Calculated properties

an La atom inserted into amorphous Si4O5N2 (charge +1, mean over cells) was studied in r²SCAN (remark: a learned potential made the glass), where its Bader atomic charge of La at the TS of the hop equals 2.29 e, its total spin moment at the transition state (TS) of the hop equals 0.0 Bohr magnetons, its first-neighbor distance of La at the saddle point for migration equals 2.22 Å and its glass strain energy at the top of the migration barrier equals 8.62 eV.